At the r²SCAN+rVV10 level, the 180° domain wall on (010) in polar orthorhombic (Pca21) Hf₀.₅Zr₀.₅O₂ (with the tetragonal pattern reversed and the polar layers in register, which is locally Pbca, cations ordered in planes that alternate along c, at -1% biaxial strain across the polar axis) shows a lav(Hf), domain interior of 2.135 Å, a lav(Zr), domain interior of 2.150 Å, a Hf mean bond length (domain wall) of 2.133 Å, a Zr mean bond length (domain wall) of 2.149 Å, a mean bond length of Hf at the moving wall's transition state of 2.174 Å and a mean bond length of Zr at the moving wall's transition state of 2.184 Å. According to r²SCAN+rVV10, the 180° domain wall on (010) in polar orthorhombic (Pca21) Hf0.875Ce0.125O2 (with the tetragonal pattern kept and the polar layers in register, one random arrangement of 216 sites) has a lav(Hf), domain interior of 2.150 Å, a lav(Ce), domain interior of 2.282 Å, a Hf mean bond length (domain wall) of 2.167 Å and a Ce mean bond length (domain wall) of 2.352 Å. At the r²SCAN+rVV10 level, the 180° domain wall on (010) in polar orthorhombic (Pca21) Hf₀.₇₅₀Zr₀.₂₅₀O₂ (tetragonal mode changing sign across the wall, no offset between polar layers, locally Pbca, one random occupation of a 168-site cell) shows a lav(Hf), domain interior of 2.144 Å, a lav(Zr), domain interior of 2.157 Å, a Hf mean bond length (domain wall) of 2.142 Å and a Zr mean bond length (domain wall) of 2.156 Å. At the r²SCAN+rVV10 level, the 180° domain wall on (010) in polar orthorhombic (Pca21) Hf₀.₇₅₀Ti₀.₂₅₀O₂ (tetragonal mode changing sign across the wall, no offset between polar layers, locally Pbca, one random occupation of a 168-site cell) shows a lav(Hf), domain interior of 2.139 Å, a lav(Ti), domain interior of 2.053 Å, a Hf mean bond length (domain wall) of 2.139 Å and a Ti mean bond length (domain wall) of 2.065 Å. At the r²SCAN+rVV10 level, the 180° domain wall on (010) in polar orthorhombic (Pca21) HfO2 (with the tetragonal pattern kept and the polar layers in register, strained across the polar axis by 0% along a and -1.5% along b) shows a lav(Hf), domain interior of 2.137 Å, a Hf mean bond length (domain wall) of 2.154 Å and a mean bond length of Hf at the moving wall's transition state of 2.220 Å. According to r²SCAN+rVV10, baddeleyite-type TiO2 with 5 Hf for Ti in 8 formula units (SQS, no configurational averaging, zero stress, space group: P1) (remark: not checked against measurements; the baddeleyite-type cell's phonons weren't tested) has an average length of the bonds to hafnium of 2.108 Å, an effective coordination number (ECoN) of Hf of 6.7, an average length of the bonds to titanium of 2.013 Å and an effective coordination number (ECoN) of Ti of 6.1. At the r²SCAN+rVV10 level, brookite-phase TiO₂ with 2 of the Ti sites in 8 formula units occupied by Hf (one quasi-random cell, stress-free, space group Pc) (remark: not checked against measurements; the brookite cell's phonons weren't tested) shows an average length of the bonds to hafnium of 2.061 Å, an effective coordination number (ECoN) of Hf of 5.9, an average length of the bonds to titanium of 1.945 Å and an effective coordination number (ECoN) of Ti of 5.6. At the r²SCAN+rVV10 level, the head-to-tail 90° domain wall on (101) in polar orthorhombic (Pca21) Zr0.75Hf0.25O2 (a twin that exchanges a and c, by the operation (c,-b,a), cations ordered with one Hf in each 12-atom cell) shows a lav(Hf), domain interior of 2.145 Å, a lav(Zr), domain interior of 2.160 Å, a Zr mean bond length (domain wall) of 2.169 Å, a Hf mean bond length (domain wall) of 2.136 Å, a mean bond length of Hf at the moving wall's transition state of 2.183 Å and a mean bond length of Zr at the moving wall's transition state of 2.168 Å. According to r²SCAN+rVV10, the 180° domain wall on (010) in polar orthorhombic (Pca21) Hf₀.₈₈₉La₀.₀₅₆Ta₀.₀₅₆O₂ (tetragonal pattern uninterrupted at the wall, in-register polar layers, 216-site random-alloy model, one configuration only) has a lav(Hf), domain interior of 2.150 Å, a lav(La), domain interior of 2.383 Å, a lav(Ta), domain interior of 2.070 Å, a Hf mean bond length (domain wall) of 2.155 Å and a Ta mean bond length (domain wall) of 2.003 Å.